Q: What does r2SCAN+rVV10 give for the reaction O-H* + O-Ta(OEt)4* → (O)2Ta(OEt)3* + EtOH (later ligand exchange; following O-H* + Ta(OEt)5 → O-Ta(OEt)4* + EtOH; the grafted Ta is bonded to one O and one OH of the surface) on OH-functionalized amorphous SiO2 (4.1 groups/nm²) (1.45 nm² supercell) (remark: one patch of a glass that a learned potential made)?
A: The vacuum-aligned highest occupied eigenvalue of the initial slab is -6.49 eV, the vacuum-referenced LUMO level of the slab prior to the reaction is -1.56 eV and the change in the supercell dipole moment along the outward surface normal from the pre-reaction surface to the TS is 0.08 e Å.